Simulation summary

- Ba<sub>3</sub>SiSe<sub>5</sub> (space group I4/mcm): MACE-MPA-0 (machine-learned potential) bulk modulus 35 GPa
- MgGeAs<sub>2</sub>O<sub>8</sub> (space group C2/m): MACE-MPA-0 (machine-learned potential) ω<sub>max</sub>(Γ) of the simulation cell 903.4 1/cm